Relaxed structures from a DFT study of an ordered monolayer of the sulfonic acid C4H10O3S (R-SO3H → RSO3* + H*, R = butyl, H* on a surface anion) on bare rutile SnO2(110)

They can include metastable forms, forms that only their symmetry keeps from distorting, and reference structures, such as a clean host or a free molecule. Many lattices were held, and may come from another functional. Learned potentials proposed many of the starting structures, and made any amorphous part.

A slab (8 C, 20 H, 38 O, 2 S and 16 Sn atoms), relaxed in rev-vdW-DF2 with the first 24 atoms held:
84
Lattice="5.2423 3.6658 0 -3.8451 5.4987 0 0 0 42" pbc="T T F"
O 0.697 4.582 1
O 3.318 6.415 1
Sn -0.614 3.666 2.164
Sn 2.007 5.498 2.164
O 0.594 1.937 2.285
O 3.216 3.77 2.285
O -1.823 5.394 2.286
O 0.799 7.226 2.286
Sn 2.619 1.833 2.57
Sn 5.24 3.666 2.57
O 0.697 4.582 3.616
O 3.318 6.415 3.616
O 2.619 1.833 4.556
O 5.24 3.666 4.556
Sn 0.696 4.582 5.634
Sn 3.317 6.415 5.634
O 0.139 2.589 5.745
O 2.76 4.421 5.745
O -1.367 4.743 5.744
O 1.254 6.576 5.744
Sn 1.308 0.917 5.898
Sn 3.93 2.749 5.898
O 2.619 1.833 7.166
O 5.24 3.666 7.166
O 0.706 4.581 7.776
O 3.316 6.404 7.774
Sn -0.613 3.661 9.087
Sn 2.011 5.495 9.118
O 0.567 1.979 9.196
O 3.187 3.81 9.201
O -1.79 5.345 9.176
Sn -3.843 5.495 9.249
O 0.834 7.179 9.189
Sn -1.222 7.325 9.248
O -1.909 2.76 10.454
O 0.676 4.577 10.45
O -3.822 5.491 11.306
O -1.214 7.297 11.304
O 2.763 4.407 12.428
Sn 0.706 4.58 12.525
Sn 3.323 6.392 12.54
O 1.27 6.572 12.502
Sn -2.525 6.407 12.629
Sn 0.094 8.244 12.638
O 0.131 2.602 12.658
O -1.348 4.704 12.681
O 2.615 1.841 13.912
O -3.818 5.479 13.922
O 0.969 4.747 14.633
O 3.116 6.038 14.671
H -0.024 0.299 14.936
H 2.502 1.794 14.983
S 1.826 5.736 15.428
O 1.127 6.934 15.807
O -0.026 0.885 16.226
O 2.285 1.738 16.332
H 2.965 4.003 16.508
C 2.241 4.753 16.854
H -1.9 4.592 16.996
S 1.114 1.251 17.111
H 1.294 4.235 17.075
H -1.589 2.432 17.8
C -2.17 5.227 17.856
O 0.723 2.187 18.15
C 2.747 5.532 18.058
H -3.055 4.786 18.342
H -0.3 6.158 18.389
H 1.973 6.244 18.39
H 3.824 3.831 18.843
C -1.003 5.423 18.824
H -0.454 4.465 18.886
C 3.071 4.558 19.2
H 2.171 3.967 19.443
H 1.81 1.273 20.166
H -0.721 2.159 20.215
C -1.42 5.86 20.23
C 3.593 5.279 20.443
H -2.062 5.075 20.673
H 0.416 6.923 20.726
H 2.852 6.002 20.823
C -0.21 6.107 21.129
H 0.423 5.207 21.204
H 3.806 4.565 21.254
H -0.513 6.392 22.148

A slab (8 C, 20 H, 38 O, 2 S and 16 Sn atoms), relaxed in rev-vdW-DF2 with the first 24 atoms held:
84
Lattice="-6.4663 3.6658 0 -5.2423 -3.6658 0 0 0 42" pbc="T T F"
O -7.167 -0.917 1
O -4.546 0.916 1
Sn -5.856 0 2.164
Sn -3.235 1.833 2.164
O -4.648 -1.729 2.285
O -9.686 -0.105 2.286
O -2.027 0.104 2.285
O -7.065 1.728 2.286
Sn -2.623 -1.833 2.57
Sn -0.002 0 2.57
O -7.167 -0.917 3.616
O -4.546 0.916 3.616
O -2.624 -1.833 4.556
O -0.003 0 4.556
Sn -7.167 -0.917 5.634
Sn -4.546 0.916 5.634
O -5.103 -1.077 5.745
O -9.231 -0.756 5.744
O -2.482 0.756 5.745
O -6.61 1.077 5.744
Sn -3.934 -2.749 5.898
Sn -1.313 -0.916 5.898
O -2.623 -1.833 7.166
O -0.002 0 7.166
O -7.174 -0.918 7.778
O -4.544 0.925 7.776
Sn -5.852 -0.001 9.082
Sn -3.239 1.833 9.115
Sn -2.62 -1.83 9.249
O -4.674 -1.688 9.204
O -9.655 -0.148 9.22
Sn -0.008 -0.001 9.244
O -2.063 0.151 9.18
O -7.034 1.682 9.201
O -7.135 -0.923 10.446
O -4.557 0.895 10.454
O -2.612 -1.798 11.321
O -0.051 0.012 11.305
O -9.23 -0.742 12.381
Sn -7.177 -0.905 12.509
O -2.501 0.761 12.532
Sn -4.56 0.955 12.537
Sn -3.947 -2.745 12.57
O -5.115 -1.034 12.68
Sn -1.324 -0.896 12.694
O -6.612 1.077 12.65
O -11.639 -0.026 13.922
O -9.073 1.72 13.946
O -7.469 -1.031 14.601
O -4.347 1.303 14.669
H -2.963 -1.716 14.85
H -5.111 -3.273 14.892
S -3.016 1.574 15.365
O -2.264 0.354 15.57
O -4.392 -2.507 15.917
H -9.333 -0.474 16.632
C -8.585 -1.24 16.888
H -7.612 -0.749 17.063
S -4.644 -2.158 17.378
O -5.599 -1.062 17.504
H -1.113 -0.108 17.562
H -5.964 2.862 17.826
O -3.358 -1.948 18.035
H -3.082 0.611 18.043
H -4.742 1.163 17.988
C -0.157 0.038 18.087
C -3.702 1.521 18.062
C -8.705 -1.39 19.377
H -7.641 -1.094 19.422
H -9.271 -0.445 19.378
C -0.337 0.145 19.601
H -6.223 -2.657 19.839
H -1.963 -1.275 19.779
H -6.835 1.657 19.817
H -11.069 0.347 20.075
C -7.412 2.529 20.179
H -3.25 0.489 20.611
H -4.893 1.148 20.581
C -3.828 1.426 20.593
H -3.63 1.967 21.532
C -7.435 2.531 21.707
H -1.556 -0.287 22.097
H -7.884 1.606 22.101
H -6.418 2.615 22.123

A slab (8 C, 20 H, 38 O, 2 S and 16 Sn atoms), relaxed in rev-vdW-DF2 with the first 24 atoms held:
84
Lattice="5.2423 3.6658 0 -3.8451 5.4987 0 0 0 42" pbc="T T F"
O 0.697 4.582 1
O 3.318 6.415 1
Sn -0.614 3.666 2.164
Sn 2.007 5.498 2.164
O 0.594 1.937 2.285
O 3.216 3.77 2.285
O -1.823 5.394 2.286
O 0.799 7.226 2.286
Sn 2.619 1.833 2.57
Sn 5.24 3.666 2.57
O 0.697 4.582 3.616
O 3.318 6.415 3.616
O 2.619 1.833 4.556
O 5.24 3.666 4.556
Sn 0.696 4.582 5.634
Sn 3.317 6.415 5.634
O 0.139 2.589 5.745
O 2.76 4.421 5.745
O -1.367 4.743 5.744
O 1.254 6.576 5.744
Sn 1.308 0.917 5.898
Sn 3.93 2.749 5.898
O 2.619 1.833 7.166
O 5.24 3.666 7.166
O -1.926 2.763 7.771
O 0.683 4.59 7.769
Sn -0.618 3.672 9.11
Sn 2.004 5.503 9.08
O 0.561 1.989 9.181
Sn 5.234 3.673 9.249
O 3.18 3.819 9.165
O -1.795 5.356 9.207
O 0.826 7.186 9.204
Sn 2.615 1.841 9.256
O 0.723 4.578 10.438
O 3.309 6.396 10.444
O 2.604 1.877 11.32
O 5.198 3.704 11.301
O -1.373 4.769 12.387
O 0.121 2.605 12.521
Sn -1.942 2.782 12.52
Sn 0.678 4.599 12.51
Sn 1.29 0.925 12.645
Sn 3.923 2.774 12.641
O 1.249 6.567 12.607
O 2.732 4.465 12.686
O 1.429 9.108 13.92
O -1.197 7.293 13.958
O -1.748 3.128 14.632
O 0.334 4.508 14.627
H 2.444 2.365 14.778
H 1.452 8.745 14.972
S -0.439 3.416 15.348
O 0.339 2.225 15.586
O 2.922 3.579 15.861
O 1.318 8.155 16.177
H -1.389 5.125 16.651
S 3.839 2.961 16.839
C -0.921 4.158 16.891
H -1.698 3.476 17.277
H 0.941 5.09 17.43
O -0.545 7.298 17.528
H -0.383 1.266 17.564
C 0.275 4.308 17.83
H 0.851 3.367 17.865
C 4.221 4.198 18.078
H 3.262 4.67 18.348
H -3.323 4.797 18.958
C -0.197 4.688 19.236
H -0.82 5.594 19.173
C 4.915 3.587 19.293
H -0.834 3.878 19.636
H 0.942 1.611 19.737
H 1.586 5.788 19.827
H 0.369 8.409 19.813
C 0.975 4.941 20.184
C 0.184 0.996 20.256
H 1.63 4.055 20.259
H -0.647 1.678 20.518
H 0.626 5.187 21.199
H -2.233 5.22 21.302
C -3.067 5.901 21.532
H 1.418 8.99 22.089
H 1.16 1.188 22.202

A slab (8 C, 20 H, 54 O, 2 S and 24 Sn atoms), relaxed in rev-vdW-DF2 with the first 36 atoms held:
108
Lattice="-9.0874 1.8329 0 1.2239 -7.3316 0 0 0 42" pbc="T T F"
O -0.701 -4.583 1
O -7.167 -0.917 1
O -4.546 0.916 1
Sn -2.011 -5.499 2.164
Sn 0.61 -3.666 2.164
Sn -5.856 0 2.164
O -5.841 -5.604 2.286
O -3.22 -3.771 2.286
O -7.269 -3.562 2.285
O -0.599 -1.938 2.286
O -4.648 -1.729 2.285
O -2.027 0.104 2.285
Sn -5.245 -3.666 2.57
Sn -2.623 -1.833 2.57
Sn -0.002 0 2.57
O -0.701 -4.583 3.616
O -7.167 -0.917 3.616
O -4.546 0.916 3.616
O -5.245 -3.666 4.556
O -2.624 -1.833 4.556
O -0.003 0 4.556
Sn -0.701 -4.582 5.634
Sn -7.167 -0.917 5.634
Sn -4.546 0.916 5.634
O -1.258 -6.576 5.745
O -2.765 -4.422 5.744
O -7.725 -2.91 5.745
O -0.144 -2.589 5.744
O -5.103 -1.077 5.745
O -6.61 1.077 5.744
Sn -6.555 -4.582 5.898
Sn -3.934 -2.749 5.898
Sn -1.313 -0.916 5.898
O -5.245 -3.666 7.166
O -2.623 -1.833 7.166
O -0.002 0 7.166
O -0.707 -4.586 7.769
O -7.172 -0.901 7.768
O -4.543 0.916 7.777
Sn -2.019 -5.502 9.105
Sn 0.608 -3.663 9.08
Sn -5.852 0.006 9.101
O -5.811 -5.649 9.187
O -3.189 -3.817 9.174
Sn -5.247 -3.662 9.249
O -7.305 -3.511 9.163
O -0.569 -1.977 9.221
O -4.681 -1.677 9.166
O -2.06 0.147 9.219
Sn -7.863 -5.49 9.252
Sn -2.632 -1.838 9.253
O -0.707 -4.579 10.429
O -7.148 -0.931 10.433
O -4.551 0.917 10.482
O -7.846 -5.452 11.316
O -5.235 -3.664 11.283
O -2.691 -1.837 11.314
Sn -0.705 -4.555 12.491
O -7.754 -2.914 12.488
O -0.129 -2.566 12.478
Sn -7.158 -0.946 12.494
Sn -1.333 -0.901 12.542
O -1.271 -6.535 12.63
Sn -3.339 -6.383 12.584
O -2.738 -4.414 12.588
O -6.629 1.034 12.627
Sn -6.513 -4.556 12.688
Sn -3.985 -2.773 12.715
O -5.117 -1.039 12.683
O 1.151 -7.308 13.944
O -2.547 -1.872 13.926
O -5.276 -3.648 13.975
O -3.44 -6.256 14.704
O -0.493 -4.286 14.653
H -2.708 -1.25 14.723
O -7.42 -1.198 14.673
H -8.98 1.264 14.722
S 0.361 -3.288 15.387
O -0.308 -2.038 15.713
O -2.658 -0.012 15.665
H -5.19 -1.316 15.886
S -3.93 0.665 15.975
H 0.931 -6.111 16.155
H -6.621 -3.378 16.152
C -7.541 -3.57 16.733
C -5.026 -0.563 16.677
H -5.969 -0.019 16.83
O -2.585 -5.553 16.887
C -8.329 -2.28 16.912
H -3.924 -3.073 17.057
H -2.583 -1.941 17.251
H -8.012 1.152 17.338
H -5.341 -5.132 17.428
H -0.234 -4.288 17.366
H -7.791 -1.522 17.506
C -3.487 -2.328 17.748
C -6.281 -5.405 17.936
C -4.488 -1.189 17.967
C -7.187 -4.185 18.092
H -5.359 -1.581 18.525
H 0.971 -6.297 18.62
H -4.052 -0.401 18.607
H -6.684 -3.429 18.723
H -6.021 -5.841 18.914
H -2.417 -3.85 18.88
C -3.103 -3.01 19.06
H -3.991 -3.416 19.574
H -2.615 -2.301 19.75

A slab (8 C, 20 H, 54 O, 2 S and 24 Sn atoms), relaxed in rev-vdW-DF2 with the first 36 atoms held:
108
Lattice="7.8635 5.4987 0 -3.8451 5.4987 0 0 0 42" pbc="T T F"
O 0.697 4.582 1
O 3.318 6.415 1
O 5.939 8.248 1
Sn -0.614 3.666 2.164
Sn 2.007 5.498 2.164
Sn 4.628 7.331 2.164
O 0.594 1.937 2.285
O 3.216 3.77 2.285
O -1.823 5.394 2.286
O 5.837 5.603 2.285
O 0.799 7.226 2.286
O 3.42 9.059 2.286
Sn 2.619 1.833 2.57
Sn 5.24 3.666 2.57
Sn 7.861 5.499 2.57
O 0.697 4.582 3.616
O 3.318 6.415 3.616
O 5.939 8.248 3.616
O 2.619 1.833 4.556
O 5.24 3.666 4.556
O 7.861 5.499 4.556
Sn 0.696 4.582 5.634
Sn 3.317 6.415 5.634
Sn 5.939 8.248 5.634
O 0.139 2.589 5.745
O 2.76 4.421 5.745
O -1.367 4.743 5.744
O 5.381 6.254 5.745
O 1.254 6.576 5.744
O 3.875 8.409 5.744
Sn 1.308 0.917 5.898
Sn 3.929 2.749 5.898
Sn 6.551 4.582 5.898
O 2.619 1.833 7.166
O 5.24 3.666 7.166
O 7.861 5.499 7.166
O 0.703 4.581 7.762
O 3.321 6.413 7.77
O 5.936 8.242 7.765
Sn -0.614 3.661 9.079
Sn 2.017 5.499 9.077
Sn 4.628 7.325 9.101
O 0.573 1.986 9.189
O 3.189 3.81 9.224
O -1.784 5.347 9.174
O 5.797 5.641 9.169
O 0.835 7.182 9.212
O 3.448 9.004 9.179
Sn 4.015 10.994 9.242
Sn -1.222 7.324 9.264
Sn 1.401 9.164 9.272
O 0.712 4.595 10.41
O 5.944 8.234 10.424
O 3.306 6.407 10.46
O 7.838 5.485 11.263
O -1.21 7.302 11.346
O 1.414 9.173 11.357
O -1.372 4.727 12.403
O 0.16 2.604 12.483
Sn -1.905 2.735 12.499
Sn 0.674 4.594 12.456
O 5.393 6.259 12.535
Sn 3.338 6.398 12.54
Sn 3.929 2.751 12.641
O 2.726 4.421 12.642
Sn -2.586 6.366 12.647
O 3.907 8.376 12.602
O 1.265 6.555 12.683
Sn 2.76 10.095 12.713
O 5.215 3.661 14.004
O -3.811 5.479 13.966
O -1.233 7.304 14.007
O -1.605 2.898 14.649
O 0.28 4.555 14.563
O 3.67 6.394 14.611
H 2.174 2.286 14.752
H 1.68 8.576 14.783
S -0.458 3.546 15.401
O 0.444 2.577 15.989
S 2.959 6.441 15.954
O 1.994 7.558 15.977
H -2.19 4.928 16.08
H 5.925 5.732 16.192
O 2.452 5.148 16.348
H -0.127 6.31 16.463
C -1.317 4.528 16.628
H 4.697 7.821 16.689
C 5.343 5.758 17.131
C 4.297 6.866 17.056
H 4.826 4.788 17.22
C -0.483 5.636 17.257
H -1.665 3.789 17.369
H 3.862 9.959 17.602
H 0.418 5.215 17.731
H 1.579 1.23 17.824
H 3.448 2.873 17.899
H 3.802 7.031 18.029
H 6.933 6.814 18.17
C 6.287 5.931 18.324
C -1.305 6.431 18.277
C 3.299 10.181 18.522
C -0.56 7.683 18.742
H 2.663 9.307 18.739
H -1.546 5.787 19.143
H 5.696 6.122 19.239
H 0.425 7.427 19.167
H 4.018 10.301 19.347
H 2.713 2.725 19.513

A slab (8 C, 20 H, 54 O, 2 S and 24 Sn atoms), relaxed in rev-vdW-DF2 with the first 36 atoms held:
108
Lattice="-9.0874 1.8329 0 1.2239 -7.3316 0 0 0 42" pbc="T T F"
O -0.701 -4.583 1
O -7.167 -0.917 1
O -4.546 0.916 1
Sn -2.011 -5.499 2.164
Sn 0.61 -3.666 2.164
Sn -5.856 0 2.164
O -5.841 -5.604 2.286
O -3.22 -3.771 2.286
O -7.269 -3.562 2.285
O -0.599 -1.938 2.286
O -4.648 -1.729 2.285
O -2.027 0.104 2.285
Sn -5.245 -3.666 2.57
Sn -2.623 -1.833 2.57
Sn -0.002 0 2.57
O -0.701 -4.583 3.616
O -7.167 -0.917 3.616
O -4.546 0.916 3.616
O -5.245 -3.666 4.556
O -2.624 -1.833 4.556
O -0.003 0 4.556
Sn -0.701 -4.582 5.634
Sn -7.167 -0.917 5.634
Sn -4.546 0.916 5.634
O -1.258 -6.576 5.745
O -2.765 -4.422 5.744
O -7.725 -2.91 5.745
O -0.144 -2.589 5.744
O -5.103 -1.077 5.745
O -6.61 1.077 5.744
Sn -6.555 -4.582 5.898
Sn -3.934 -2.749 5.898
Sn -1.313 -0.916 5.898
O -5.245 -3.666 7.166
O -2.623 -1.833 7.166
O -0.002 0 7.166
O -0.695 -4.597 7.765
O -7.153 -0.922 7.77
O -4.539 0.899 7.774
O -5.798 -5.649 9.146
Sn -2.012 -5.512 9.089
Sn -8.469 -1.833 9.086
Sn -5.852 -0.002 9.103
O -3.186 -3.822 9.196
O -7.293 -3.513 9.193
O -0.567 -1.993 9.16
O -4.675 -1.691 9.233
O -2.059 0.141 9.197
Sn -9.081 1.826 9.235
Sn -5.242 -3.675 9.262
Sn -2.615 -1.841 9.264
O -0.717 -4.569 10.413
O -7.167 -0.888 10.449
O -3.336 -6.408 10.469
O -5.208 -3.752 11.336
O -2.608 -1.839 11.34
O -9.03 1.774 11.255
O -7.688 -2.91 12.411
O -1.248 -6.584 12.452
Sn -0.66 -4.629 12.462
O -0.141 -2.634 12.535
Sn -7.172 -0.934 12.528
Sn -3.913 -2.789 12.63
Sn -4.514 0.876 12.554
Sn -6.578 -4.629 12.675
O -2.718 -4.456 12.681
O -5.113 -1.115 12.65
Sn -1.252 -0.896 12.662
O -6.559 1.017 12.724
O 1.212 -7.309 13.931
O -5.268 -3.623 13.987
O -2.636 -1.807 13.981
O -0.398 -4.597 14.589
O -4.138 0.787 14.643
H -4.976 -4.263 14.731
H -2.12 -2.239 14.718
O -7.504 -1.255 14.742
S 0.277 -3.502 15.375
O -0.624 -2.391 15.647
O -4.792 -5.413 15.764
S -3.483 -6.06 15.967
H -7.999 -4.379 16.07
H -5.497 -0.925 16.143
H -6.567 -3.506 16.65
H -2.928 -0.869 16.608
O -2.514 -5.268 16.694
C 0.651 -4.271 16.934
C -7.623 -3.725 16.876
C -4.992 -0.255 16.858
H -4.118 -2.948 17.179
H -0.364 -4.458 17.327
C -3.691 -0.834 17.406
H -8.419 0.937 17.443
H -7.962 -1.643 17.534
H -5.699 0 17.665
C -3.886 -2.236 17.991
H -1.76 -2.657 18.095
H -5.852 -5.515 18.209
C -7.744 -4.446 18.226
H -3.3 -0.154 18.183
C -8.152 1.596 18.284
H 0.276 -6.504 18.406
C -2.645 -2.708 18.748
H -4.762 -2.238 18.669
H -7.428 -3.767 19.041
H -2.754 -3.748 19.088
H -8.333 1.056 19.227
H -2.456 -2.071 19.628

A slab (8 C, 20 H, 54 O, 2 S and 24 Sn atoms), relaxed in rev-vdW-DF2 with the first 36 atoms held:
108
Lattice="-9.0874 1.8329 0 1.2239 -7.3316 0 0 0 42" pbc="T T F"
O -0.701 -4.583 1
O -7.167 -0.917 1
O -4.546 0.916 1
Sn -2.011 -5.499 2.164
Sn 0.61 -3.666 2.164
Sn -5.856 0 2.164
O -5.841 -5.604 2.286
O -3.22 -3.771 2.286
O -7.269 -3.562 2.285
O -0.599 -1.938 2.286
O -4.648 -1.729 2.285
O -2.027 0.104 2.285
Sn -5.245 -3.666 2.57
Sn -2.623 -1.833 2.57
Sn -0.002 0 2.57
O -0.701 -4.583 3.616
O -7.167 -0.917 3.616
O -4.546 0.916 3.616
O -5.245 -3.666 4.556
O -2.624 -1.833 4.556
O -0.003 0 4.556
Sn -0.701 -4.582 5.634
Sn -7.167 -0.917 5.634
Sn -4.546 0.916 5.634
O -1.258 -6.576 5.745
O -2.765 -4.422 5.744
O -7.725 -2.91 5.745
O -0.144 -2.589 5.744
O -5.103 -1.077 5.745
O -6.61 1.077 5.744
Sn -6.555 -4.582 5.898
Sn -3.934 -2.749 5.898
Sn -1.313 -0.916 5.898
O -5.245 -3.666 7.166
O -2.623 -1.833 7.166
O -0.002 0 7.166
O -0.696 -4.594 7.764
O -7.164 -0.911 7.768
O -4.545 0.91 7.775
Sn -2.014 -5.507 9.097
Sn -8.472 -1.832 9.08
Sn -5.852 0 9.097
O -5.806 -5.644 9.212
O -3.189 -3.827 9.168
O -7.295 -3.52 9.221
O -0.563 -1.984 9.172
Sn -2.623 -1.841 9.243
O -4.684 -1.687 9.174
O -2.054 0.149 9.194
Sn -5.236 -3.664 9.265
Sn -0.001 -0.006 9.254
O -0.709 -4.564 10.409
O -7.16 -0.903 10.438
O -4.558 0.905 10.468
O -5.184 -3.669 11.345
O -2.664 -1.836 11.273
O -9.061 1.76 11.326
O -7.702 -2.93 12.418
O -1.229 -6.556 12.459
Sn -0.691 -4.584 12.465
O -0.134 -2.604 12.499
Sn -7.176 -0.941 12.508
Sn -6.535 -4.601 12.593
O -2.736 -4.447 12.566
Sn -1.362 -0.951 12.636
Sn -4.518 0.889 12.557
Sn -3.884 -2.744 12.729
O -5.141 -1.087 12.691
O -6.598 1.034 12.701
O 1.221 -7.323 13.99
O -5.293 -3.688 14.007
O -2.587 -1.833 13.961
H 0.807 -6.692 14.624
O -2.872 -6.315 14.595
O -0.296 -4.7 14.571
O -7.543 -1.152 14.653
H -5.029 -4.303 14.776
S 0.612 -3.862 15.464
H -1.112 -2.308 15.514
O -4.808 -5.525 15.882
H -5.624 -0.967 15.902
S -3.474 -6.146 15.992
H -3.863 -0.948 16.19
C -0.503 -2.771 16.311
O -7.756 -2.884 16.373
C -4.828 -0.52 16.517
H -8.112 0.621 16.616
O -2.527 -5.458 16.842
H -1.158 -3.462 16.87
H -1.276 -0.184 16.924
C 0.203 -1.748 17.193
H -5.615 -2.802 17.701
C -0.802 -0.736 17.757
C -5.051 -0.736 18.008
H -8.375 -0.434 18.024
H -3.903 -2.568 18.062
H -7.177 -4.716 18.216
C -4.919 -2.228 18.336
H -1.619 -1.274 18.273
H -6.049 -0.369 18.302
H -4.31 -0.152 18.582
C 1.086 -7.08 18.715
H 0.367 -6.325 19.067
H -8.816 1.563 19.596
C -5.188 -2.538 19.806
H -5.051 -3.609 20.015
H -6.222 -2.273 20.085
H -4.509 -1.975 20.466

A slab (4 C, 10 H, 35 O, 1 S and 16 Sn atoms), relaxed in rev-vdW-DF2 with the first 24 atoms held:
66
Lattice="5.2423 3.6658 0 -3.8451 5.4987 0 0 0 42" pbc="T T F"
O 0.697 4.582 1
O 3.318 6.415 1
Sn -0.614 3.666 2.164
Sn 2.007 5.498 2.164
O 0.594 1.937 2.285
O 3.216 3.77 2.285
O -1.823 5.394 2.286
O 0.799 7.226 2.286
Sn 2.619 1.833 2.57
Sn 5.24 3.666 2.57
O 0.697 4.582 3.616
O 3.318 6.415 3.616
O 2.619 1.833 4.556
O 5.24 3.666 4.556
Sn 0.696 4.582 5.634
Sn 3.317 6.415 5.634
O 0.139 2.589 5.745
O 2.76 4.421 5.745
O -1.367 4.743 5.744
O 1.254 6.576 5.744
Sn 1.308 0.917 5.898
Sn 3.93 2.749 5.898
O 2.619 1.833 7.166
O 5.24 3.666 7.166
O -1.913 2.751 7.77
O 0.695 4.566 7.765
Sn -0.61 3.661 9.107
Sn 2.01 5.495 9.067
O 0.568 1.979 9.21
O 3.185 3.814 9.182
O -1.778 5.35 9.195
O 0.826 7.169 9.158
Sn 1.399 9.152 9.238
Sn -1.221 7.333 9.277
O 0.72 4.592 10.432
O 3.289 6.415 10.448
O 1.401 9.092 11.263
O -1.198 7.346 11.363
O 0.13 2.572 12.436
Sn -1.918 2.752 12.524
Sn 0.727 4.534 12.488
O -1.319 4.731 12.526
Sn -2.569 6.373 12.627
O 2.761 4.434 12.686
O 1.272 6.506 12.73
Sn 0.136 8.249 12.711
O -3.818 5.5 13.934
O 2.566 1.844 14
O -1.651 3.022 14.707
O 0.565 4.177 14.668
H -1.039 6.734 14.748
S -0.726 3.974 15.419
O -1.332 5.245 15.784
H 0.519 1.403 15.878
H 3.339 4.591 16.008
H 1.082 8.125 16.135
C -0.019 1.63 16.811
C -0.278 3.132 16.935
C 3.968 4.42 16.896
H -0.431 7.806 17.033
C 0.475 8.433 17.001
H 0.608 3.693 17.273
H 0.67 1.358 17.632
H -1.115 3.359 17.617
H 3.371 4.729 17.778
H 1.056 8.227 17.916

A slab (4 C, 10 H, 35 O, 1 S and 16 Sn atoms), relaxed in rev-vdW-DF2 with the first 24 atoms held:
66
Lattice="-6.4663 3.6658 0 -5.2423 -3.6658 0 0 0 42" pbc="T T F"
O -7.167 -0.917 1
O -4.546 0.916 1
Sn -5.856 0 2.164
Sn -3.235 1.833 2.164
O -4.648 -1.729 2.285
O -9.686 -0.105 2.286
O -2.027 0.104 2.285
O -7.065 1.728 2.286
Sn -2.623 -1.833 2.57
Sn -0.002 0 2.57
O -7.167 -0.917 3.616
O -4.546 0.916 3.616
O -2.624 -1.833 4.556
O -0.003 0 4.556
Sn -7.167 -0.917 5.634
Sn -4.546 0.916 5.634
O -5.103 -1.077 5.745
O -9.231 -0.756 5.744
O -2.482 0.756 5.745
O -6.61 1.077 5.744
Sn -3.934 -2.749 5.898
Sn -1.313 -0.916 5.898
O -2.623 -1.833 7.166
O -0.002 0 7.166
O -7.166 -0.909 7.768
O -4.542 0.904 7.77
Sn -5.856 -0.004 9.1
Sn -3.231 1.832 9.078
O -4.686 -1.688 9.189
O -9.659 -0.158 9.184
O -2.051 0.152 9.194
O -7.023 1.682 9.184
Sn -9.087 1.829 9.238
Sn -6.466 3.662 9.279
O -7.189 -0.912 10.448
O -4.524 0.914 10.437
O -9.088 1.818 11.266
O -6.462 3.644 11.362
O -5.123 -1.101 12.493
Sn -7.164 -0.895 12.526
Sn -4.512 0.866 12.493
O -6.568 1.071 12.537
O -9.213 -0.816 12.696
O -2.466 0.795 12.669
Sn -10.364 0.911 12.674
Sn -7.821 2.713 12.671
O -9.099 1.813 13.933
O -0.045 0.015 14.005
O -4.692 0.679 14.656
O -6.811 -0.657 14.753
H -6.276 3.082 14.761
S -5.948 0.368 15.433
H -3.94 -1.61 15.768
O -6.648 1.586 15.815
H -5.361 -2.501 16.363
C -4.614 -1.736 16.633
H -8.944 0.207 16.621
C -5.335 -0.423 16.912
H -4.667 0.339 17.348
H -10.307 -0.667 17.366
C -9.561 0.126 17.531
H -6.217 -0.533 17.565
C -3.781 -2.205 17.829
H -3.019 -1.438 18.058
H -8.91 -0.185 18.365
H -4.418 -2.298 18.728

A slab (4 C, 10 H, 35 O, 1 S and 16 Sn atoms), relaxed in rev-vdW-DF2 with the first 24 atoms held:
66
Lattice="5.2423 3.6658 0 -3.8451 5.4987 0 0 0 42" pbc="T T F"
O 0.697 4.582 1
O 3.318 6.415 1
Sn -0.614 3.666 2.164
Sn 2.007 5.498 2.164
O 0.594 1.937 2.285
O 3.216 3.77 2.285
O -1.823 5.394 2.286
O 0.799 7.226 2.286
Sn 2.619 1.833 2.57
Sn 5.24 3.666 2.57
O 0.697 4.582 3.616
O 3.318 6.415 3.616
O 2.619 1.833 4.556
O 5.24 3.666 4.556
Sn 0.696 4.582 5.634
Sn 3.317 6.415 5.634
O 0.139 2.589 5.745
O 2.76 4.421 5.745
O -1.367 4.743 5.744
O 1.254 6.576 5.744
Sn 1.308 0.917 5.898
Sn 3.93 2.749 5.898
O 2.619 1.833 7.166
O 5.24 3.666 7.166
O 0.691 4.608 7.767
O 3.297 6.427 7.772
O 0.564 1.995 9.132
Sn -0.618 3.67 9.07
Sn 2.003 5.508 9.109
Sn -0.009 0.016 9.236
O 3.171 3.818 9.177
O -1.791 5.354 9.208
O 0.822 7.187 9.227
Sn 2.608 1.839 9.275
O 0.692 4.548 10.431
O -1.88 2.731 10.453
O -0.038 0.107 11.261
O 2.544 1.871 11.361
O 1.258 6.601 12.349
Sn 0.676 4.631 12.483
Sn 3.305 6.426 12.535
Sn 3.952 2.789 12.615
O 2.711 4.438 12.597
O -1.368 4.743 12.627
Sn 1.239 0.913 12.709
O 0.121 2.667 12.783
O 5.201 3.643 13.94
O -1.188 7.308 14.02
O 0.744 5.177 14.621
H -0.699 6.643 14.565
O 2.983 6.317 14.682
H 3.269 3.796 15.545
S 1.881 5.693 15.504
H 0.936 2.911 15.813
C 2.57 4.236 16.274
O 1.364 6.59 16.503
H 0.692 0.571 16.624
C 1.475 3.261 16.709
H -0.9 7.182 16.908
H 3.158 4.629 17.12
H 0.736 3.779 17.346
C 2.062 2.057 17.451
C 1.04 0.93 17.608
H -2.376 5.567 18.141
H 0.158 1.269 18.179
H 2.436 2.377 18.441
